Calculated properties

the gas-phase reaction TaF5(CO) → TaF5 + CO; PBE0-D3(BJ); Ta-C distance to the leaving ligand in the reactant 2.504 Å; total Wiberg-Mayer bond order to the leaving ligand 0.29; relaxed force constant of the bond that breaks 50 N/m; Bader charge on the leaving ligand in the reactant 0.07 e; electronic dissociation energy to unrelaxed fragments 61 kJ/mol
gas-phase reaction TaCl5(C2H4) → TaCl5 + C2H4; PBE0-D3(BJ); Ta-C distance to the leaving ligand in the reactant 2.941 Å; total Wiberg-Mayer bond order to the leaving ligand 0.23; Bader charge on the leaving ligand in the reactant 0.08 e; electronic dissociation energy to unrelaxed fragments 62 kJ/mol